We ran PBEsol on wurtzite AlN with Ca on 4.17% of the cation sites and O on 4.17% of the anion sites (zero stress, single Al46Ca2N46O2 SQS, homogeneous polarization switching via the nonpolar h-BN-like phase) (remark: not checked against measurements) and found that its ferroelectric switching energy barrier is 180.4 meV per formula unit, its E_reversed − E_initial (dopants fixed in place) is 2.9 meV per formula unit and its switched charge density along c divided by two (Ps) is 128.1 μC/cm2. When the oxygen vacancy (V_O) close to the interface of arsenic-terminated In0.5Ga0.5As(001) with Al2O3 (1.0 Å into the amorphous Al2O3 from interface 1, the upper As-terminated (001) face of In0.5Ga0.5As against Al2O3, total charge +1, reaction: H in the O vacancy → the vacancy + H on a nearby anion) is calculated with HSE06 (remark: one path at one site in one model; more than one step, with one saddle converged; not checked against measurements), the Ea (forward) is 2.02 eV and the energy of the transition state relative to the final state is 0.54 eV.